First-principles data

MACE-MPA-0 (machine-learned potential) predicts that Hf₃RuZn₂ in P4/mmm, No. 123 has a C44 of 66.84 GPa, a ν_VRH of 0.318, a polycrystalline longitudinal sound velocity of 4.129 km s⁻¹, an isotropic aggregate VS of 2.131 km s⁻¹ and an elastic-constant Debye temperature TD of 272.8 K.
DFT-r2SCAN predicts that Cr₂InSe₄ in I4₁/amd, No. 141 has a D(E) averaged from about 0.4 eV below to about 0.4 eV above EF of 0.336 states/eV per atom, a spin polarization near EF of 74.69 % and a largest on-site spin moment of 3.372 Bohr magnetons.
OFR2 gives a gold-on-platinum substitution (Au(Pt)) (site 3 of 4) in Mg₂RuPt₉ in P4/mmm, No. 123 (1/18 substitution) a D(E) averaged from about 0.4 eV below to about 0.4 eV above EF of 0.951 states/eV per atom.
r2SCAN-L gives S substituting for Se (5-fold site) in BaBiSe3 in P-1 (1 in 18) (remark: doubtful: it includes the strain energy of another functional's geometry) a substitution energy of -0.11 eV.
r2SCAN+rVV10 gives Zn₂₅Fe₂Se₂₇ in R3m, No. 160 (dopants on mutually distant sites) (remark: doubtful: it includes the strain energy of another functional's geometry) a pairwise interaction energy ΔE_int (positive = repulsive) of -0.030 eV.
DFT-PBEsol gives tetragonal SrTiO3 in I4/mcm an a of 5.487 Å and a unit-cell parameter c of 7.809 Å. As measured, it has a = 5.51, c = 7.798 Å (tetragonal, below 105 K).
HSE12s gives As substituting for Ga in Cr2GaC MAX phase in P63/mmc (1 in 8) a D(E) averaged from about 0.4 eV below to about 0.4 eV above EF of 0.306 states/eV per atom, a spin polarization near EF of 1.60 %, a total spin magnetic moment of the cell of 39.92 Bohr magnetons and a largest on-site spin moment of 2.629 Bohr magnetons.
HSE03 gives the (010) surface of magnesium sesquicarbide (Mg₂C₃) in C2/m, No. 12 (11.6 Å thick film) (remark: doubtful: it includes the strain energy of another functional's geometry) a surface energy γ of 0.72 J m-2.
PET-OMAD-S (machine-learned potential) predicts that Cs₆Na₂Pb₇Sb in P1, No. 1 (dopants on mutually distant sites) has a pairwise interaction energy ΔE_int (positive = repulsive) of 0.036 eV.
MS-PBEl predicts that KAg₃ZrSe₂S₂ in Cmm2, No. 35 has an electron band mass of 0.30 m_0.
LAK gives In₃AlSb₃As in Pm, No. 6 (remark: doubtful: it includes the strain energy of another functional's geometry) a formation energy from the elements of -0.30 eV per atom.
DFT-r2SCAN gives HfTiZr₆Pd₄ in I4mm, No. 107 a volume per atom of 19.5 Å³ per atom.
DFT-HSE06 gives a neutral zinc vacancy (V(Zn)) (next to 3 S and 1 Se) in Hg₂Zn₂S₃Se in Pm, No. 6 (32-atom supercell, referenced to the pure elements) (remark: doubtful: it includes the strain energy of another functional's geometry) an E_f of 4.50 eV.
DFT-HSE06 predicts that lead hexafluorozirconate (PbZrF₆) in Cmme, No. 67 has a calculated band gap of 6.49 eV.
DFT-HSE06 predicts that Mg₂CuPt₁₁Ga₂ in I4mm, No. 107 (mid pair) (remark: doubtful: it includes the strain energy of another functional's geometry) has a pairwise interaction energy ΔE_int (positive = repulsive) of -0.441 eV.
DFT-PBEsol predicts that a neutral lithium vacancy (V(Li)) (12-fold site) in Li₃PrSb₂ in P3̄m1, No. 164 (36-atom supercell) has a mean outward NN displacement Δr around the defect of -0.032 Å and a maximum host-atom displacement of 0.163 Å.
HSE12s gives RaNa2SiS4 in I-42m an absorption edge at α = 10 μm⁻¹ of 5.027 eV, a R at 589 nm of 13.35 %, a refractive index n (λ = 589 nm) of 2.152, a k at 589 nm of 0.000, a refractive index n (λ = 193 nm) of 2.617 and a k at 193 nm of 1.433.
DFT-r2SCAN gives a (101)-oriented slab of BaCaAsF (thickness t ≈ 8 Å (ordered-cell indices), Cd substitution at the outermost Ca sites) an EA of 2.57 eV.
r2SCAN+SOC gives Ba₂Sr₈Mg in C2/m, No. 12 (remark: doubtful: it includes the strain energy of another functional's geometry) a formation energy from the elements of 0.03 eV per atom.
DFT-r2SCAN gives SrAg₂GaGe in I4mm, No. 107 a D(E) averaged from about 0.4 eV below to about 0.4 eV above EF of 0.379 states/eV per atom.
DFT-PBEsol gives CsKSiF₂Br₂Cl₂ in F222, No. 22 (remark: doubtful) a mh* (harmonic average over directions) of 1.299 m_0.
DFT-r2SCAN gives a platinum-on-nickel substitution (Pt(Ni)) (site 2 of 6) in Ni₆Au₂Cu₂In₅ in P3m1, No. 156 (1/18 substitution) a substitution energy of -0.96 eV.
PET-OMAD-S (machine-learned potential) gives a vanadium-on-hafnium substitution in HfTi₄NbN₆ in P4mm, No. 99 (1/4 substitution) a substitution energy of 1.33 eV.
DFT-HSE06 predicts that Au₂Ag₇PdSn₂ in Cm, No. 8 (remark: doubtful) has a ΔE_mix vs. Amm2 AuAg₄Sn and Amm2 AuPd₄Sn of -21.74 meV atom⁻¹.